| Formula | Space group | System | Functional | Remark | Result |
|---|---|---|---|---|---|
| CaIrIn | Pnma | iridium-193 Mössbauer spectra | r²SCAN | - | iridium quadrupole splitting Δ -1.59 mm/s; V_zz(Ir) -9.11 ×10²¹ V/m²; asymmetry parameter η of the Ir EFG tensor 0.91 |
| VFeRuGe | F-43m | - | r²SCAN + spin-orbit coupling | - | MAE/V -0.28 MJ/m³; magnetocrystalline anisotropy (MCA) -0.088 meV per magnetic atom |
| MnAu3Ga | Cmcm | - | r²SCAN + spin-orbit coupling | - | orbital moment μ_L of Mn for spins parallel to the c axis 0.001 μ_B; orbital moment μ_L of Ga for spins parallel to the c axis 0.004 μ_B; Mn orbital magnetic moment (spin quantization axis along a) 0.002 μ_B; Ga orbital magnetic moment (spin quantization axis along a) 0.002 μ_B |
| 2H-tungsten disulfide | - | As_{W} defect | HSE | further charges may be stable | ε(0/−) − E_v 0.31 eV; E_c − ε(0/−) 1.24 eV |
| InAsSb (Sb content 31.25%)/InAsSb (Sb content 12.5%) heterostructure on a (001) InAs substrate | - | - | HSE06 + spin-orbit coupling | - | conduction band offset E_c(InAs0.875Sb0.125) − E_c(InAs0.6875Sb0.3125) -0.105 eV; calculated E_g(InAs0.6875Sb0.3125) 0.099 eV; calculated E_g(InAs0.875Sb0.125) 0.189 eV |
| rhombohedral lanthanum aluminate | - | F_{O}-V_{Al} | HSE | the host may rearrange around F_O–v_Al(0); a level of F_O–v_Al may be missing | metastable ε(0/−) − E_v 1.18 eV; metastable E_c − ε(0/−) 4.28 eV |
| MgCN2 | P63/mmc | at 300 K | r²SCAN | - | wavenumber below which modes carry 50% of the heat in a polycrystal with 100 nm grains 177 1/cm; wavenumber below which modes carry 90% of the heat in a polycrystal with 100 nm grains 292 1/cm |
| MnRh2Ga3 | P4/mmm | - | r²SCAN + spin-orbit coupling | - | orbital moment μ_L of Mn for spins parallel to the c axis 0.026 μ_B; orbital moment μ_L of Rh for spins parallel to the c axis 0.005 μ_B; Mn orbital magnetic moment (spin quantization axis along a) 0.006 μ_B |
| BiSbTeSe2 | R3m | - | PBE0 | - | formation energy from the elements -0.28 eV/atom |
| Ag2AuV3S6 | P-62m | - | r²SCAN | - | V_zz(Au) -40.7 ×10²¹ V/m²; asymmetry parameter η of the Au EFG tensor 0.02; modulus of the gold nuclear quadrupole coupling e²Qq/h 538 MHz; highest zero-field quadrupole resonance frequency of the Au nuclei 269 MHz |
| LaRhIr2 | R-3m | - | r²SCAN | - | V_zz(Ir) -18.7 ×10²¹ V/m²; asymmetry parameter η of the Ir EFG tensor 0.19; modulus of the iridium nuclear quadrupole coupling e²Qq/h 369 MHz; highest zero-field quadrupole resonance frequency of the Ir nuclei 185 MHz |
| TeO2 | C2/c | Nb on Te's site, in the growth that favours it most | r²SCAN+rVV10 with HSE06 band edges | further charges may be stable | ΔH_f (E_F = E_VBM + E_g/2) 2.63 eV |
| ZnZrNb2O8 | P2 | V_{O} defect, Wyckoff position 2e at (0.28, 0.8, 0.81) | r²SCAN with HSE06 band edges | further charges may be stable | PL band width W(300 K) for hole capture by the 0 state 0.71 eV |
| β-barium pentafluoroaluminate | - | Si_{Al} defect, Wyckoff site 4e at 0.42, 0.61, 0.65, growth conditions giving the lowest defect formation energy | r²SCAN with HSE06 band edges | - | ΔH_f (E_F = E_VBM + E_g/2) -0.59 eV |
| orthorhombic LaScO3 | Pnma | interstitial Sc, in the growth that favours it most | r²SCAN with HSE06 band edges | - | ΔH_f (E_F = E_VBM + E_g/2) 0.57 eV |
| Pd2AuGa4 | C2/m | - | r²SCAN | - | modulus of the gold nuclear quadrupole coupling e²Qq/h 416 MHz; highest zero-field quadrupole resonance frequency of the Au nuclei 218 MHz |
| scheelite yttrium niobate | - | W_{Nb} defect | r²SCAN with HSE06 band edges | - | number of unpaired spins in charge state -1 2 |
| CaFeCl6 | C2/c | - | r²SCAN+U+rVV10 | - | electron occupation of the 3d subshell per iron atom 5.8; DOS-weighted average of E − E_VBM over occupied Fe 3d states -5.67 eV; electron occupation of the 3p subshell per chlorine atom 5.5; DOS-weighted average of E − E_VBM over occupied Cl 3p states -1.67 eV |
| monolayer GeSe on Pt(111) | - | - | r²SCAN+rVV10 | the sheet didn't stay whole | interfacial separation d_int 2.07 angstrom |
| MoRh2Pt4 | C2/m | - | r²SCAN | - | asymmetry parameter η of the Mo EFG tensor 0.58 |
| SrIrAs | P213 | - | r²SCAN | - | modulus of the iridium nuclear quadrupole coupling e²Qq/h 481 MHz; highest zero-field quadrupole resonance frequency of the Ir nuclei 240 MHz |
| SiAs4Se8 | F-43m | V_{Se} defect, Wyckoff position 16e at (0.62, 0.62, 0.62) | DD-RSH-CAM | further charges may be stable | ε(2+/0) − E_v 0.40 eV; E_c − ε(2+/0) 0.60 eV |
| Cd4ZnO5 | R3m | holes | HSE06 + spin-orbit coupling | - | Seebeck coefficient (1e+18 cm⁻³ doping, 600 K) 726 uV/K; Seebeck coefficient (1e+19 cm⁻³ doping, 600 K) 528 uV/K; Seebeck coefficient (1e+20 cm⁻³ doping, 600 K) 332 uV/K; Seebeck coefficient (1e+21 cm⁻³ doping, 600 K) 158 uV/K |
| amorphous Al0.7Sc0.3O1.5/GaN insulator-semiconductor interface | - | - | r²SCAN | a learned potential made the glass | density ρ of the insulating film 3.174 g/cc; insulator's high-frequency relative permittivity ε_∞ 3.107 |